Computed values

rev-vdW-DF2 run on Si(111), with one H on each top Si atom, ordered monolayer of the alkene C8H3F5 (Si-H* + R-CH=CH2 → Si-CH2CH2R*, R = pentafluorophenyl), 3.91 molecules per nm², 2 per cell finished: mean number of adsorbate–substrate bonds = 1 per molecule, mean bonding distance between carbon in the molecule and silicon in the surface = 1.92 Å
HSE06-D3(BJ)//r2SCAN+rVV10 run on InN(0001):H, reaction GaCl(g) + H* → GaHCl* (insertion in a surface bond) at a surface In atom, H coverage of 3/4 monolayer, surface supercell of 1.30 nm² (remark: not checked against measurements) finished: surface reaction barrier from the adsorbed reactant, E_act = 1.33 eV, E_TS − E(separated reactants) = -0.60 eV, energy barrier of the reverse step = 1.45 eV